When substitutional B on the Si site (B_Si) in α-quartz SiO2 (space group P3221) (N↑ − N↓ equivalent to 2 μB at q = +1 and 1 μB at q = 0, higher-lying local minimum at q = +1) is calculated with HISS (remark: the same atoms are lower as another defect; this method missed its lab check), the trap level Et − Ev (0/1+) is 0.44 eV and the trap depth Ec − Et (0/1+) is 8.53 eV.

We ran rev-vdW-DF2 on the reaction Ir(CH2CHCH2)(CO)2* → Ir(CH2CHCH2)(CO)* + CO* on Ir(211) (remark: this method puts whole depositions too far uphill) and found that its reaction energy relative to isolated adsorbed species, without coadsorbate interactions is -0.65 eV.

When TaN (space group P-6m2) (WC structure, under uniaxial compressive stress along [0001]) is calculated with r2SCAN, the true compressive stress at 12% compression is 133.2 GPa, the true compressive stress at 14% compression is 163.4 GPa, the true compressive stress at 16% compression is 196.2 GPa, the true compressive stress at 18% compression is 231.3 GPa and the true compressive stress at 20% compression is 269.8 GPa.

When the formation of adsorbed 1,3-cyclohexadiene and H* from cyclo[CH2CH2CH2CHCHCH]* on Rh(211) (chd: 1,3-cyclohexadiene) is calculated with r2SCAN+rVV10//rev-vdW-DF2 (remark: not checked against measurements; the slab's lower magnetic state isn't used), the reaction energy relative to isolated adsorbed species, without coadsorbate interactions is -0.42 eV.

When a Zn atom (bonded to 4 O; 3.22 Å from the defect) at an O vacancy holding two H (charge +2; as one H on metal and a hydroxyl; the missing O was bonded to 1 In and 3 Zn; nearest metals Zn at 2.0 Å, Zn at 2.0 Å, In at 2.1 Å, Zn at 2.4 Å and Zn at 3.6 Å) in amorphous oxide with a metal composition of In:Ga:Zn = 1:1:2 is calculated with r2SCAN (remark: not checked against measurements; a learned potential made the glass; without the cell's charged background, about 0.2 eV higher per unit of positive charge; with the core hole its sign may differ), the Zn 1s binding energy shift in the initial-state approximation, relative to the Zn mean in the pristine film is 0.05 eV and the Zn 1s BE shift (initial state only, same atom, defective minus pristine) is 0.25 eV.

We ran transition-state theory on optB88-vdW//r2SCAN+rVV10 on the reaction [C4H10O3Si]H* + HfCp(NMe2)3 → [C4H10O3Si]Hf(C5H5)(NMe2)2* + HNMe2 (HfCp(NMe2)3 = (cyclopentadienyl)tris(dimethylamido)hafnium) at a full inhibitor layer of butyltrihydroxysilane (bound by Si(nBu)(OH)3 + OH* → SiC4H11O3* + H2O; 4.2 per nm²), less one molecule per cell, on amorphous HfO2 with 6.7 OH per 100 Å² of surface (1.19 nm² periodic slab, gas held at 10 Pa) (remark: not checked against measurements; an unconfirmed saddle; one patch of a glass that a learned potential made; the reference layer relaxed to a lower form; the separated products may be too high; with estimated vibrations) and found that its log10 of the net turnover frequency in s⁻¹ at 150 °C, neglecting competing reactions is 4.1, its log10 of the net turnover frequency in s⁻¹ at 250 °C, neglecting competing reactions is 4.0 and its log10 of the net turnover frequency in s⁻¹ at 350 °C, neglecting competing reactions is 3.3.

When Zn solute at the (10-12)[1-210] symmetrical tilt grain boundary in hcp Ru (one impurity atom per 0.69 nm²) is calculated with RPBE (remark: only its sign in r2SCAN was checked against measurements), the Rice-Wang change in work of separation per solute atom, solute left in its as-cleaved position (negative if embrittling) is -0.61 eV.

We ran LC-ωPBE-D3(BJ)/SMD//B3LYP-D4 with no outer waters on the aqueous-phase complex formation equilibrium [Fe(H2O)6]³⁺ + NO2⁻ ⇄ [Fe(NO2)(H2O)5]²⁺ + H2O (ligand, in any protonation state: nitrite) (remark: the same calculation in ωB97M-V/SMD missed its lab check; the method's mean absolute error on like measurements is 8.8 log units) and found that its log stability constant (log₁₀ K) at 25 °C is 7.7.

When a Nb interstitial defect (Nb_i) in diamond cubic Si (space group Fd-3m) (overall spin moment 2 μB when the defect charge is +1, 1 μB when it is 0) is calculated with HISS + one-dimensional multiphonon theory with HSE06 coupling (remark: from an extrapolated curve; other routes probably dominate; such values missed their lab check badly, and real capture can be far faster), the electron capture cross section by direct multiphonon emission at 300 K for the defect in charge state +1 is 2e-20 cm².

When a surface Mo atom (bonded to H and 10 Mo, and to C and Si of the adsorbate; 0.1 Å above the adsorbate-free surface's top heavy atom; one of 2 alike) beside reacted SiMe3Cl (split into C3H9Si (on Mo) and Cl (on Mo)) on clean Mo(110) (at a coverage of 0.89/nm²) is calculated with RPBE ΔSCF on r2SCAN+rVV10 geometries (remark: its lab check passed, but had no case like this; other products may be lower), the molybdenum 3d5/2 electron binding energy below the Fermi level after calibration against a single experimental peak is 227.80 eV and the ΔEB(Mo 3d5/2) relative to the substrate line is -0.10 eV.

When monoclinic (P21/c) HfO2 with Al on 12.5% of the cation sites and compensating vacancies on 3.12% of the O sites (clamped to the polar phase's (001) plane at -2% biaxial strain, in its own lowest orientation, one quasi-random Hf28Al4O62 cell) is calculated with r2SCAN (remark: not checked against measurements), the one third of the trace of the static dielectric tensor at fixed strain is 17.4, the out-of-plane static dielectric constant (constant strain, long axis parallel to the film normal, twofold axis perpendicular to it) is 14.6, the direction-averaged optical permittivity is 4.43, the smallest principal component of the clamped static dielectric tensor is 14.4, the intermediate principal static κ at fixed strain is 17.4 and the ε_max^S (static, largest principal value) is 20.5.

When a two-atom system of uncharged Mn and Hg in free space (lowest electronic state found, interaction energy divided by the bare nuclear Coulomb repulsion) is calculated with scalar-relativistic r2SCAN (remark: not checked against measurements), the screening function χ at an internuclear separation of 0.3 Å is 0.114, the screening function χ at an internuclear separation of 0.35 Å is 0.0883, the screening function χ at an internuclear separation of 0.4 Å is 0.0686, the screening function χ at an internuclear separation of 0.45 Å is 0.0543, the screening function χ at an internuclear separation of 0.5 Å is 0.0437 and the screening function χ at an internuclear separation of 0.6 Å is 0.0286.

We ran a collision-limit estimate on PBE0-D3(BJ) on the gas-phase reaction [GaCl2(OAc)]2 → 2 GaCl2(OAc) (remark: not checked against measurements) and found that its log10 k∞ (s⁻¹), upper bound, 200 °C is 9.3, its log10 k∞ (s⁻¹), upper bound, 300 °C is 11.3 and its log10 k∞ (s⁻¹), upper bound, 400 °C is 12.7.

When the gas-phase oxidative addition Ir(acac)(CO) + Si2H6 → Ir(SiH3)2(acac)(CO) (acac: acetylacetonate) is calculated with PBE0-D3(BJ)//ωB97X-D3(BJ) (remark: the same calculation in ωB97M-V missed its lab check on transition metals' reaction enthalpies), the ΔH_rxn at 298 K is -291.0 kJ/mol.

When perovskite-type SrTiO3 co-doped on the Ti sublattice with 1 Ga and 1 Nb per 4 formula units (most stable configuration found, fully relaxed, P4/m symmetry, pseudocubic a ≤ b ≤ c) is calculated with LDA (remark: the same calculation in r2SCAN+rVV10 missed its lab check; functionals disagree on whether it's polar; omits the quantum motion that keeps real SrTiO3 non-polar), the soft-mode wavenumber along a is 95 cm^-1, the polar soft-mode frequency ωSM along b is 95 cm^-1, the soft TO mode frequency for E ∥ c is 59 cm^-1, the relative contribution of the soft mode to the lattice dielectric constant along a is 0.57, the ratio of the soft-mode dielectric strength to the ionic permittivity along b is 0.57 and the soft-mode share of the c-axis lattice permittivity is 0.94.

When an O atom (neighbours Ga at 1.81 Å (which has 4 O), Zn at 1.92 Å (4 O), Zn at 1.94 Å (4 O)) in a-Ga-Zn-O (cation ratio Ga:Zn = 1:2) (quenched structure 1, no defects) is calculated with r2SCAN ΔSCF (remark: not checked against measurements; a learned potential made the glass), the O 1s BE shift vs. mean O BE of the defect-free film is -0.76 eV.

When the product complex in the MoO(SiH3)F3 + HF silylation channel of the gas-phase MoOF4 + SiH4 reaction (multiplicity = 1) is calculated with ωB97M-V//ωB97X-D3(BJ) (remark: not checked against measurements), the relative enthalpy at 298 K (vs. separated reactants) is 64.3 kJ/mol.

When the loss of one Cl from adsorbed cyclopentadienyltitanium trichloride to AlCl2* producing CpTiCl2* and AlCl3* on Al-terminated γ-TiAl(110) is calculated with harmonic transition-state theory on optB88-vdW//rev-vdW-DF2 (remark: the same calculation in rev-vdW-DF2 missed its lab check on barriers; the program warned about an electronic state; the saddle is only one stage's, and another may be higher; a lower minimum lies just before the saddle; DFT didn't follow the whole path), the 200 °C forward rate constant per site at unit coverages, log10(k/s⁻¹) is 10.9, the 300 °C forward rate constant per site at unit coverages, log10(k/s⁻¹) is 11.1 and the 400 °C forward rate constant per site at unit coverages, log10(k/s⁻¹) is 11.3.

We ran PBE0-D3(BJ)//ωB97X-D3(BJ) on dissociative electron attachment to gas-phase GeH2Cl yielding GeHCl⁻ + H (remark: not checked against measurements) and found that its thermochemical threshold Eth(0 K) is 0.57 eV.

We ran r2SCAN on an O vacancy in amorphous InGaZnO4 of low density (5.24 g/cm³) (168-atom sample no. 3, Fermi level at the conduction band minimum, against ½O2) (remark: a learned potential made the glass; not checked against measurements) and found that its lowest defect formation energy over all sites, charge state 0 is 2.56 eV.

We ran ωB97M-V/SMD//B3LYP-D4 on the Si–C bond-breaking reaction between H2O and the organosilicate low-k model compound Si(CH3)3-CH3 in the aqueous phase (competing direct path, no adduct formed, not the lowest path found, 3 extra explicit waters, pure water) (remark: this method missed its lab check) and found that its overall free-energy barrier ΔG‡ (25 °C, largest climb from the reactants or any earlier minimum) is 232.4 kJ/mol.

We ran HSE06 ΔSCF on r2SCAN geometries on the O atom (of those within 4 Å) whose 1s level changes most at an O vacancy holding two H (charge 0) in amorphous In-Ga-Zn oxide (In:Ga:Zn = 1:3:6) (remark: not checked against measurements; a learned potential made the glass; some sites include a lasting rearrangement of the glass) and found that its mean O 1s core-level binding-energy shift over 4 sites (relative to the O mean in the defect-free film) is 0.07 eV, its minimum ΔEB(O 1s) over 4 sites, referenced to the mean for O in the defect-free film is -0.62 eV, its O 1s chemical shift with respect to the average O 1s binding energy in the defect-free film, highest of 4 sites is 0.67 eV and its site-to-site variation (1σ) in the O 1s core-level shift across 4 sites is 0.55 eV.

When the formation of Mo(CO)* and NH* from Mo(NH)(CO)* on the Mo/N-terminated (001) facet of β-phase Mo2N is calculated with r2SCAN+rVV10//rev-vdW-DF2 (remark: this method puts whole depositions too far uphill), the reaction energy relative to isolated adsorbed species, without coadsorbate interactions is 0.63 eV.

When gaseous MoCl5(NHMe2) (name: pentachloro(dimethylamine)molybdenum) is calculated with ωB97M-V without VV10//ωB97X-D3(BJ) (remark: not checked against measurements), the mean static electronic polarizability ⟨α⟩ is 23.7 Å³.

We ran r2SCAN+rVV10 on tetragonal (P42/nmc) ZrO2:Ca with Ca at a cation-site fraction of 3.12% and compensating V_O at an O-site fraction of 1.56% (polar-phase (111) in-plane lattice, ε∥ = 0%, this phase in its lowest-energy epitaxial orientation, single quasirandom Zr31CaO63 supercell) and found that its mass density is 5.957 g/cm^3 and its effective frequency of the polar phonons is 211 cm^-1.

When the reaction InMe3 → InMe2* + Me* (InMe3 = trimethylindium) on amorphous Al2O3 with 7.2 OH per 100 Å² of surface (1.11 nm² supercell) is calculated with HSE06-D3(BJ)//r2SCAN+rVV10 (remark: r2SCAN+rVV10 missed its lab check on barriers; includes a surface proton's move; one patch of a glass that a learned potential made; the slab has a lower form), the reaction barrier from the adsorbed state is 0.44 eV.

When the gas-phase reaction PH2Me → PH + CH4 is calculated with CCSD(T)//PBE0-D3(BJ) (remark: not checked against measurements), the enthalpy of reaction at 298 K is 176.0 kJ/mol.

We ran optB88-vdW//rev-vdW-DF2 on H transfer from adsorbed CH3NH2 to the Si/Ti-terminated C54-TiSi2(131) surface (unit cell with a < b < c) to give CH2NH2* and H* (remark: the same calculation in rev-vdW-DF2 missed its lab check) and found that its Ea from the adsorbed reactant is 1.02 eV and its transition-state energy referenced to the vapor-phase reactant is -0.64 eV.

We ran rev-vdW-DF2 on SiF3 adsorbed on RhSi(011) (MnP type, b < a < c setting) with Si termination and found that its shortest Si-Rh distance (adsorbate Si, surface Rh) is 2.33 Å and its longest F-Si bond length in the adsorbate is 1.62 Å.

When the gas-phase reaction HfCp2Cl2 + SiH(OSiH3)3 → HfHCp2Cl + SiCl(OSiH3)3 (second reactant: a molecular model of a hydride; surface modeled: silica) is calculated with PBE0-D3(BJ)//ωB97X-D3(BJ) (remark: not checked against measurements), the ΔH_rxn at 298 K is 64.3 kJ/mol.

We ran RPBE on Co at the Σ13 (320)[001] symmetric tilt grain boundary in fcc Cu (one impurity atom per 0.69 nm²) (remark: only its sign in r2SCAN was checked against measurements) and found that its Rice-Wang change in work of separation per solute atom, solute left in its as-cleaved position (negative if embrittling) is 0.30 eV.

When N on O's site in anatase TiO2 (space group I41/amd) (charge 0, spin 1/2, about C2v symmetry, nucleus: N with 3 Ti at 1.98 to 2.07 Å, part of the defect and with the most spin) is calculated with HSE06 (remark: this charge is never the stable one), the principal component of A(¹⁴N) with the smallest absolute value is -16.1 MHz, the ¹⁴N A-tensor eigenvalue of intermediate magnitude is -16.6 MHz, the largest-magnitude principal value of the ¹⁴N hyperfine tensor is 91.4 MHz and the core-polarization contribution to the ¹⁴N isotropic hyperfine coupling constant is -38.0 MHz.